First-principles data

Crystal, Case, Functional, Remark, Electron affinity [eV]
GaInS2, "two-dimensional (2D) nanosheet, bilayer, 0° twist, S atop S", PBE+D3, doubtful, 4.77
SnSSe, sheet, r2SCAN+D3(BJ), doubtful, 5.04
BiSbSe2Te, "two-dimensional (2D) nanosheet, parallel-stacked bilayer, Se on top of Te", PBE+D3(BJ), -, 4.72
indium(II) selenide, "two-dimensional (2D) nanosheet, 180°-twisted bilayer, Se-on-Se stacking", hybrid DFT (HSE06), -, 4.23
InScSTe2, "sheet, two layers, turned 180°, S over In", HSEsol, doubtful, 4.72
InGaSSe, "sheet, two layers, parallel, Se over S", PBE+rVV10L, doubtful, 4.97
GaSe, sheet, hybrid DFT (HSE06), -, 3.42
PbBr2, "sheet, two layers, turned 180°, Br over Pb", optB88-vdW, -, 4.44
WS2, "sheet, two layers, parallel, S over S", HSE06@PBE, -, 3.53
ZrSSe, "two-dimensional (2D) nanosheet, bilayer, 180° twist, Se on top of Zr", PBE+D3(BJ), -, 5.23
BiSbSeTe2, "two-dimensional (2D) nanosheet, parallel-stacked bilayer, Te on top of Bi", DFT-LDA, doubtful, 5.31
tungsten(IV) selenide, two-dimensional (2D) nanosheet, HSE06@PBE, -, 3.10
tin(IV) oxide, two-dimensional (2D) nanosheet, HSEsol, -, 5.53
boron antimonide, two-dimensional (2D) nanosheet, rev-vdW-DF2, -, 4.29
indium(II) sulfide, "two-dimensional (2D) nanosheet, 180°-twisted bilayer, S-on-S stacking", hybrid DFT (HSE06), -, 4.30
platinum disulphide, "two-dimensional (2D) nanosheet, two monolayers stacked with a 180° twist, sulfur above deeper-lying sulfur", r2SCAN+D3(BJ)+SOC, doubtful, 4.67